Crystal  Symmetry  Method  Calculated direct gap E_g,dir [eV]
IrNbHf2O8  Cmm2, No. 35  DFT (r2SCAN)  1.028